Computed values

## Ca2H6Ru (space group Fm-3m)
r2SCAN results
electron effective mass m*: 0.72 m0

## Cd(OH)2 (cadmium hydroxide) (space group P-3m1)
r2SCAN+rVV10 results
electron effective mass m*: 0.34 m0

## InOCl (space group Pmmn)
r2SCAN results
electron effective mass m*: 0.35 m0

## CdLi3Sb3Zn2 (space group Imm2)
r2SCAN results
electron effective mass m*: 0.10 m0

## Br2SSe (space group Cc)
r2SCAN+rVV10 results
electron effective mass m*: 2.31 m0

## Rb4BaAs2Se (space group I4/mcm)
r2SCAN+rVV10 results
electron effective mass m*: 0.61 m0

## Cu2GeSe4Sr (space group Ama2)
r2SCAN+rVV10 results
electron effective mass m*: 0.59 m0

## ClInS (space group Pmmn)
r2SCAN+rVV10 results
electron effective mass m*: 0.39 m0

## AsBrGa2Se (space group Pmn21)
r2SCAN results
electron effective mass m*: 0.24 m0

## CrInO3 (space group R3c)
r2SCAN+U+rVV10 results
electron effective mass m*: 0.41 m0

## AgAlP2S6 (space group C2)
r2SCAN results
electron effective mass m*: 0.46 m0

## GeTe4Th (space group Cmc21)
r2SCAN+D4 results
electron effective mass m*: 0.44 m0

## I3Li (space group P42/m)
r2SCAN+D4 results
electron effective mass m*: 0.41 m0

## CsIO3 (cesium iodate) (space group R3m)
r2SCAN+rVV10 results
electron effective mass m*: 0.66 m0

## Mg2GeO4 (space group Imma)
r2SCAN results
electron effective mass m*: 0.35 m0

## Ag2Br6Te (space group C2/m)
r2SCAN+rVV10 results
electron effective mass m*: 1.06 m0

## H2Mg2Te (space group P-3m1)
r2SCAN results
electron effective mass m*: 0.35 m0

## Bi2InS4Cl (space group C2/m)
r2SCAN+rVV10 results
electron effective mass m*: 0.48 m0

## I2O5Sc2Sr3 (space group I213)
r2SCAN+rVV10 results
electron effective mass m*: 0.40 m0

## Cs2AgAuCl6 (space group I4/mmm)
r2SCAN results
electron effective mass m*: 0.39 m0

## Ca2I7In3 (space group Immm)
r2SCAN results
electron effective mass m*: 1.03 m0

## Br7In3S (space group P3m1)
r2SCAN+rVV10 results
electron effective mass m*: 0.32 m0

## LiCa3Cu2As3 (space group Amm2)
r2SCAN results
electron effective mass m*: 0.19 m0

## S7Te (space group Cm)
r2SCAN results
electron effective mass m*: 1.03 m0